bare alpha-Al$_2$O$_3$ (0001), F atom (bonded to Si, and to Al of the surface) of intact adsorbed SiF2, surface coverage 0.73 nm⁻² by HSE06 ΔSCF on r2SCAN+rVV10 geometries (remark: not checked against measurements; partly dissociated, with a bond stretched by over 18%; at best metastable, as a reacted form is lower) → F 1s XPS chemical shift referenced to the F atom bonded to Si in the free SiF$_2$ molecule -1.45 eV